Calculated properties

YScCSe(11-20) slab [R3m], film 7.1 angstroms in thickness / DFT-LDA / calculated E_gap: 1.01 eV